| formula | space group | case | functional | remark | result | experiment |
|---|---|---|---|---|---|---|
| trigonal InGa2Al3P6 | P31m, No. 157 | - | PBE | - | density 3.327 g/cm³; mean nearest-neighbour (NN) spacing 2.397 Å; cell length a 6.816 Å; c-axis length 6.463 Å; mean interatomic distance between gallium and its 4 nearest neighbouring atoms 2.376 Å; mean interatomic distance between indium and its 4 nearest neighbouring atoms 2.557 Å | - |
| monoclinic Cs2AlGaS4 | C2, No. 5 | - | SevenNet-l3i5 (machine-learned potential) | - | E_f -1.22 eV/atom | - |
| W2SSe3 | P3m1 | - | GLLB-SC | - | computed largest energy gap near the Fermi level 1.274 eV; computed occupied-unoccupied gap 1.274 eV | - |
| wurtzite zinc sulfide | P6_3mc, No. 186 | neutral V_{Zn} center, under -0.5% of biaxial strain in the (0001) plane, 36-atom cell | HSE03 | doubtful | net magnetic moment of the simulation cell (spin only) 2 μB | - |
| La2MnGa6 | - | film, in (111) orientation,, about 10 Å thick (on the ordered crystal's own axes), with Al for the outermost Ga | PBE | - | density of states N(E) averaged over approximately EF ± 0.2 eV 0.570 states/eV per atom; spin polarization around the Fermi energy 1.54 %; largest on-site spin moment 2.786 μB | - |
| tetragonal Cu4SbAs | P4mm, No. 99 | neutral V_{Sb} center, 24-atom cell, from the pure elements | AM05 | doubtful: it includes the strain energy of another functional's geometry | formation energy E_f 1.78 eV | - |
| orthorhombic MgZn2O3 | Imm2, No. 44 | (010) surface, 19.6 Å film | PBE | - | surface energy 0.92 J m-2 | - |
| Pb3Se2Te | P21/m | (010) surface, 6.6 Å film | PBE | doubtful: it includes the strain energy of another functional's geometry | surface energy 0.47 J m-2 | - |
| NbAlMo | P3m1 | (11-20) surface, 11.3 Å film | PBEsol | - | workfunction 4.49 eV | - |
| trigonal InGa2N3 | P3m1, No. 156 | Mg_{Ga} center (site 2 of 4), 25% Mg | LDA | - | computed largest energy gap near the Fermi level 0.723 eV; computed occupied-unoccupied gap 0.000 eV | - |
| rhombohedral Na4BiSb3Se8 | R-3m, No. 166 | - | PBE | doubtful | effective mass of electrons 0.23 m₀ | - |
| CdHgZn2P2BrCl | Cm | - | r²SCAN | doubtful: it includes the strain energy of another functional's geometry | CdHgZn2P2Br2–CdHgZn2P2Cl2 mixing energy (Pmm2 endmembers as reference) 1.291 meV/atom | - |
| monoclinic InGa4As3Sb2 | Cm, No. 8 | (010) surface, 6.3 Å film | LDA | - | EA 4.80 eV | - |
| monoclinic Sc5InN6 | C2/m, No. 12 | (100) surface, 4.8 Å film | PET-OMat-S (machine-learned potential) | - | surface energy 2.85 J m-2 | - |
| TiBiSc2O6 | R3 | - | PBEsol | - | magnetization M 0.09 μB per atom | - |
| monoclinic WMoS4 | Cm, No. 8 | freestanding sheet, 1 layer | PET-MAD-S 1.6+D3(BJ) (machine-learned potential) | - | E_f -0.95 eV/atom | - |
| monoclinic Hf5TiMo2N4 | C2, No. 5 | - | rSCAN | - | density of states N(E) averaged over approximately EF ± 0.4 eV 0.537 states/eV per atom | - |
| orthorhombic LiSi2N3 | Cmc2_1, No. 36 | - | r2SCAN+D3(BJ) | - | E_f -1.44 eV/atom | - |
| orthorhombic WPtNi | Imm2, No. 44 | (100) surface, 4.1 Å film | PBE | - | workfunction 4.41 eV | - |
| monoclinic GeSiCSn | Cm, No. 8 | - | r²SCAN | - | cell length a 16.32 Å; b 3.657 Å; c-axis length 7.562 Å; density 5.249 g/cm³; mean nearest-neighbour (NN) spacing 2.134 Å; cell angle beta (conventional cell) 103.3 degrees | - |
| orthorhombic tantalum pentoxide (Ta2O5) | Cmmm, No. 65 | (010) surface, 19.5 Å film | HSE06@PBE | - | EA 4.02 eV | Ta2O5 (phase not stated): electron affinity 3.3 eV |
| Be4Se3S | P-43m | - | PBE | - | static dielectric constant ε0 7.7 | - |
| aluminum (Al) | - | (111) surface, 4.7 Å film | r²SCAN | - | workfunction 4.17 eV | work function 4.25 eV (single crystal, (111) face, clean surface) |
| nickel (Ni) | - | (001) surface, 14.1 Å film | PBE | - | magnetization M 0.64 μB per atom | - |
| NaLiGaH2 | - | (110) film, about 8 Å thick (on the ordered crystal's own axes), with Ag for the outermost Na | rev-vdW-DF2 | - | workfunction 3.56 eV | - |
| hexagonal MoSSe | P6_3mc, No. 186 | freestanding sheet, 2 layers | optB88-vdW | - | computed lowest direct band-gap energy E_dir 1.071 eV | - |
| CdO | F-43m | In substituting for Cd, 1 in 16 | PET-OMat-S (machine-learned potential) | - | substitution energy E_sub -1.16 eV | - |
| cubic Na3AgIn2 | Fd-3m, No. 227 | - | PBEsol | - | density of states N(E) averaged over approximately EF ± 0.4 eV 0.343 states/eV per atom | - |
| CaBaS2 | R-3m | (11-20) surface, 8.5 Å film | HSE06@PBE | - | VBM depth below vacuum 4.81 eV | - |
| trigonal Sc3C2F | P-3m1, No. 164 | neutral V_{Sc} center (6-fold site), 24-atom cell, from the pure elements | r²SCAN | - | formation energy E_f 8.87 eV | - |
| η-AuSn4 | Ccce | - | PBE | doubtful: it includes the strain energy of another functional's geometry | E_f 0.01 eV/atom | AuSn4 (η, Aea2): formation enthalpy -38.7 kJ/mol (273 K) |
| cubic ZnCd3Te4 | P-43m, No. 215 | - | bond-order (force field) | - | volume per atom 32.3 Å³ per atom | - |